Computed values

LDA run on AgInGeO4 (I-4), (100) surface, 8.1 Å film (remark: doubtful: it includes the strain energy of another functional's geometry) finished: γ_surf = 0.90 J/m^2
r²SCAN+D3(BJ)-ATM run on Ga4BNP4(010) slab (Cm, no. 8), d_slab = 7.2 Å finished: γ_surf = 0.86 J/m^2
PBEsol run on ErCuGe (P63mc), (11-20) surface, 4.2 Å film finished: γ_surf = 1.49 J/m^2
GAM run on D019 Fe3Ga(10-10) slab (P63/mmc, no. 194), d_slab = 8.8 Å (remark: doubtful: it includes the strain energy of another functional's geometry) finished: γ_surf = 1.96 J/m^2